First-principles data

the aqueous cleavage of the Si-N bond of SiF3-NHCH3 (a cluster model of SiCN) by water, 3 further explicit waters, in pure water, associative path / LC-ωPBE-D3(BJ)/SMD//B3LYP-D4 (remark: this method missed its lab check; ωB97M-V's Si-N barriers are far below those from measured etch rates) / Gibbs free energy barrier at 25 °C (largest rise from the reactants or any preceding minimum) 54.3 kJ/mol / log10 of the pseudo-first-order Eyring rate constant per bond in s⁻¹ at 25 °C in pure water 3.3
loss of H⁺ and 2 H2O from [Ce(H2PO4)2(H2O)6]⁺ in water to give [Ce(HPO4)(H2PO4)(H2O)4], ligand, in any protonation state: phosphate / ωB97M-V/C-PCM//B3LYP-D4 with no outer waters and a literature proton hydration energy (remark: the same calculation in ωB97M-V/SMD missed its lab check) / −log K_a at 25 °C 6.2
amorphous In-Zn oxide (In:Zn = 5:1), In atom (bonded to 5 O at 2.03 to 2.36 Å), defect-free, quenched sample 5 / HSE06 on r2SCAN geometries (remark: such values missed their lab check, which had only other elements; a learned potential made the glass) / nuclear quadrupole interaction constant C_Q(¹¹⁵In) -237 MHz
tetragonal BaTiO3 in P4mm, vanadium (V, which isn't a vacancy) on Ba's site, with the pure elements as reservoirs / rev-vdW-DF2 with HSE06 band edges (remark: the perfect host is probably unstable at 0 K; not checked against measurements) / defect formation enthalpy with the Fermi energy at midgap 1.88 eV / stable charge state q at midgap E_F 3 e
amorphous ternary oxide containing indium and gallium in a mole ratio of 2 to 1, In atom (bonded to 5 O at 2.04 to 2.45 Å), quenched, defect-free, sample ID 6 / HSE06 on r2SCAN geometries (remark: such values missed their lab check, which had only other elements; a learned potential made the glass) / nuclear quadrupole interaction constant C_Q(¹¹⁵In) 219 MHz
o-HfO2 in Pca2_1, #29, tungsten replacing hafnium (W_Hf), total magnetic moment 3 μB for q = -1 and 2 μB for q = -2 / DD-r2SCAN (remark: one charge is never the lowest (negative U); such values missed their lab check) / E_rel (q = -1, from the q = -2 geometry) 1.50 eV / Huang–Rhys factor for lattice relaxation after the charge-state change -2 → -1, evaluated in charge state -1 58 / effective vibrational energy ħΩ of the charge -1 state along the -1/-2 configuration coordinate 22 meV / effective vibrational energy ħΩ of the charge -2 state along the -1/-2 configuration coordinate 23 meV / free-to-bound emission linewidth at 0 K (hole capture in charge state -2) 0.51 eV
c-In2O3, molybdenum–gallium complex (Mo_In–Ga_In), most stable configuration of each charge state / HSE06 (remark: not checked against measurements) / shift of the defect formation energy on -1.5% hydrostatic volume change, q = +3, Fermi level pinned at the valence band maximum -98 meV / shift of the defect formation energy on +1.5% hydrostatic volume change, q = +3, Fermi level pinned at the valence band maximum 82 meV / change in defect formation energy at -2% biaxial strain in the (001) plane, most favorable orientation, charge state +3, Fermi level at the VBM -57 meV / change in defect formation energy at +2% biaxial strain in the (001) plane, most favorable orientation, charge state +3, Fermi level at the VBM 168 meV / strain-induced shift in formation energy for the lowest-energy defect orientation, uniaxial stress along [110], -1% strain, q = +3, E_F = E_VBM -49 meV / strain-induced shift in formation energy for the lowest-energy defect orientation, uniaxial stress along [110], +1% strain, q = +3, E_F = E_VBM -10 meV
self-trapped holes (a peroxide at charge +2) in amorphous InGaZnO4 of low density (5.53 g/cm³) / HSE06 (relaxed in HSE06) (remark: a learned potential made the glass; not checked against measurements, and a related check on crystals missed) / standard deviation σ of the defect transition level between charge states +2 and 0, over sites at the VB top 0.23 eV / standard deviation σ of the defect transition level between charge states +2 and +1, over sites at the VB top 0.55 eV / standard deviation among valence-band-edge sites of the +2/0 charge-state transition level referenced to the valence band maximum 0.24 eV / standard deviation among valence-band-edge sites of the +2/+1 charge-state transition level referenced to the valence band maximum 0.54 eV